Within r2SCAN meta-GGA, PtNiGe2 [Pmn21] is found to have a density of states N(E) averaged over approximately EF ± 0.4 eV of 0.321 states/eV per atom.
A thin (0001)-oriented layer of Ir₂Ni (about 13 Å thick ({111} on the underlying cubic axes)) was studied in RPBE, where its density of states N(E) averaged over approximately EF ± 0.2 eV equals 1.476 states/eV per atom, its spin polarisation in the vicinity of the Fermi level equals -12.18 % and its maximum local spin moment equals 0.428 μ_B.
Within MS2, As at the S position (As_S) in a sheet of Cu₂WS₄ (25% As) is found to have a M_tot per cell of 1 μ_B and a maximum local spin moment of 0.162 μ_B.
Al at the Si position (Al_Si) (site 1 of 2) in HfZrSi₂O₈ [I4̄m2] (1 in 6) was studied in SCAN (remark: doubtful: the moment doesn't fit the electron count, so bands are partly filled on this k-mesh), where its M_tot per cell equals 0.829 μ_B and its maximum local spin moment equals 0.102 μ_B.
Within Stillinger-Weber (force field), Hg₄Zn₂Se₂STe₃ [Pm] is found to have a cell volume per atom of 28.3 A^3/atom.
Within r2SCAN meta-GGA, the (101) facet of CoSn₂ [I4/mcm] (4.1 Å film) is found to have a surface energy γ of 0.83 J/m².
Within PET-OMat-S (machine-learned potential), the (001) facet of FeB [Cmcm] (4.4 Å film) is found to have a surface energy γ of 3.09 J/m².
Within MACE-MPA-0 (machine-learned potential), MgCdZn₂S₄ [R3m] is found to have a formation enthalpy of -0.90 eV atom⁻¹.
Within r²SCAN+rVV10, ordered W₀.₇₅Mo₀.₂₅Te₂ [Pm] is found to have a density of states N(E) averaged over approximately EF ± 0.4 eV of 0.268 states/eV per atom.
Within r²SCAN+D3(BJ), Ca4Te3Se [Pm-3m] is found to have a computed widest DOS gap near the Fermi level EF of 2.024 eV and a computed energy gap between occupied and unoccupied states of 2.024 eV.
Hf₆C₅ [C2/m] was studied in GGA-PBEsol, where its cell volume per atom equals 13.4 A^3/atom.
Within r2SCAN meta-GGA, Ga substituting for Cd (site 3 of 3) in Th8Cd3Cu [P422] (1 in 6) is found to have a substitution energy of -0.97 eV.
The (110) facet of HfSnS₄ [Imma] (7.7 Å film) was studied in GGA-PBEsol, where its electron affinity equals 5.28 eV.
Within PBEsol+U, a thin (001)-oriented layer of CaGe (about 8 Å thick) is found to have a density of states N(E) averaged over approximately EF ± 0.2 eV of 0.477 states/eV per atom.
FeCo₃PdNi₃ [P4̄m2] was studied in GGA-PBEsol, where its net magnetization equals 1.23 μB/atom.
Neutral Ge on the Si site (Ge_Si) in Sn₂SiGeC₄ [P4̄m2] (32-atom cell) was studied in HSE06@PBE, where its computed widest DOS gap near the Fermi level EF equals 2.039 eV and its computed energy gap between occupied and unoccupied states equals 2.039 eV.